{"formula": "clean (111) surface of rhodium", "case": "band of the C-H stretch of CH bonded to two C and Rh (the higher in wavenumber of 2 such; 4 modes per cell) at the reacting site after the step RuCp2 → Ru(C5H5)* + C5H5*, 1.0 nm² per periodic cell", "xc": "r2SCAN+rVV10", "remark": "not checked against measurements; the product may have lower forms", "infrared intensity (per cell, field normal to the surface) [km/mol]": 2.3}
{"formula": "(101)-oriented alpha-cristobalite SiO2 with 4.9 Q3 Si-OH surface sites per nm²", "case": "band of the O-H stretch of weakly hydrogen-bonded OH bonded to Si (the higher in wavenumber of 2 such; one mode per cell) at the reacting site after the step Zn-O-H* + HfCl4 → Zn-O-HfCl3* + HCl (earlier: ZnMe2 binds at O-H and loses Me as CH4, then H2O replaces the grafted group's Me with OH, releasing CH4), 1.6 nm² per periodic cell", "xc": "r2SCAN+rVV10", "remark": "such values missed their lab check in r2SCAN+rVV10; the product may have lower forms", "harmonic wavenumber [cm-1]": 3790, "harmonic wavenumber with D in place of H [cm-1]": 2761}